Simulation summary

gaseous GeF4(PH3), name: tetrafluoro(phosphine)germanium / binary-encounter-Bethe (BEB) theory on Hartree-Fock orbitals with an ωB97M-V threshold (remark: not checked against measurements) / maximum total ionisation cross section by electron impact: 9.84 Å² / E(σ$_{max}$) for electron-impact ionization: 100 eV
gaseous NiCpF, name: (cyclopentadienyl)fluoronickel / binary-encounter-Bethe (BEB) theory on Hartree-Fock orbitals with an ωB97M-V threshold (remark: not checked against measurements; its ionization threshold is unsure; Hartree-Fock's electronic state may differ from DFT's) / maximum total ionisation cross section by electron impact: 13.1 Å² / E(σ$_{max}$) for electron-impact ionization: 89 eV
gaseous SiCl3(OPh), name: trichloro(phenoxy)silane / binary-encounter-Bethe (BEB) theory on Hartree-Fock orbitals with an ωB97M-V threshold (remark: not checked against measurements) / maximum total ionisation cross section by electron impact: 23.9 Å² / E(σ$_{max}$) for electron-impact ionization: 76 eV
gaseous SiH2BrI, name: bromoiodosilane / binary-encounter-Bethe (BEB) theory on Hartree-Fock orbitals with an ωB97M-V threshold (remark: not checked against measurements) / maximum total ionisation cross section by electron impact: 13.0 Å² / E(σ$_{max}$) for electron-impact ionization: 58 eV
gaseous SiMe2(CF3), name: dimethyl(trifluoromethyl)silicon / binary-encounter-Bethe (BEB) theory on Hartree-Fock orbitals with an ωB97M-V threshold (remark: not checked against measurements) / maximum total ionisation cross section by electron impact: 12.5 Å² / E(σ$_{max}$) for electron-impact ionization: 88 eV
gaseous GeH3(CF3), name: (trifluoromethyl)germane / binary-encounter-Bethe (BEB) theory on Hartree-Fock orbitals with an ωB97M-V threshold (remark: not checked against measurements) / maximum total ionisation cross section by electron impact: 8.08 Å² / E(σ$_{max}$) for electron-impact ionization: 94 eV
gaseous InH2(NHtBu), name: (tert-butylamido)dihydridoindium / binary-encounter-Bethe (BEB) theory on Hartree-Fock orbitals with an ωB97M-V threshold (remark: not checked against measurements) / maximum total ionisation cross section by electron impact: 17.8 Å² / E(σ$_{max}$) for electron-impact ionization: 76 eV
gaseous Sb(SiMe3), name: (trimethylsilyl)antimony / binary-encounter-Bethe (BEB) theory on Hartree-Fock orbitals with an ωB97M-V threshold (remark: not checked against measurements) / maximum total ionisation cross section by electron impact: 17.6 Å² / E(σ$_{max}$) for electron-impact ionization: 60 eV
gaseous Hf(NEt2), name: (diethylamido)hafnium / binary-encounter-Bethe (BEB) theory on Hartree-Fock orbitals with an ωB97M-V threshold (remark: not checked against measurements; Hartree-Fock's electronic state may differ from DFT's) / maximum total ionisation cross section by electron impact: 19.1 Å² / E(σ$_{max}$) for electron-impact ionization: 65 eV
gaseous GaMe2Cl, name: chlorodimethylgallium / binary-encounter-Bethe (BEB) theory on Hartree-Fock orbitals with an ωB97M-V threshold (remark: not checked against measurements) / maximum total ionisation cross section by electron impact: 11.9 Å² / E(σ$_{max}$) for electron-impact ionization: 73 eV
gaseous OBr2, name: oxygen dibromide / binary-encounter-Bethe (BEB) theory on Hartree-Fock orbitals with an ωB97M-V threshold (remark: not checked against measurements) / maximum total ionisation cross section by electron impact: 8.92 Å² / E(σ$_{max}$) for electron-impact ionization: 71 eV
gaseous SbOBr, name: bromooxoantimony / binary-encounter-Bethe (BEB) theory on Hartree-Fock orbitals with an ωB97M-V threshold (remark: not checked against measurements) / maximum total ionisation cross section by electron impact: 9.24 Å² / E(σ$_{max}$) for electron-impact ionization: 68 eV